Zn(0001) deposited on Al-terminated 211 MAX-type Ta2AlC(0001)
functional: r²SCAN+rVV10
W_sep: 1.85 J/m2
interfacial work of adhesion (bounded above by 2γ of the metal): 1.15 J/m2
wetting angle θ: 0 degrees
interface distance d_int: 2.42 angstrom

amorphous SiO2/HfO2 with an oxide layer of 75% Mo and 25% Lu
functional: r2SCAN
remark: a learned potential made the glass
threshold voltage shift: -0.259 V
thickness gain: 4.03 angstrom
energy per cation relative to the crystalline oxide: -0.140 eV

I4/mmm ZrH2(112) on Pbca ZnSb(010)
functional: r²SCAN+rVV10
remark: this method failed a lab check: work of separation
W_sep: 1.29 J/m2

Ca2LaAu3 in P21/m, partner: MgO(001)
functional: r²SCAN+rVV10
adhesion energy per unit area on MgO(001) at the r²SCAN+rVV10 level: 0.57 J/m2